Calculations on the gas-phase abstraction Ni(EtCp)2 + CH3 → Ni(cyclo[C(CHCH3)CHCHCHCH])(EtCp) + CH4 with ωB97X-D3(BJ) yield a Hirshfeld charge on the Ni in the first product of 0.18 e, a C-H distance (new bond in the second product) of 1.10 Å, a C-H Mayer bond order (new bond in the second product) of 1.00 and a Hirshfeld charge on the C in the second product of -0.17 e.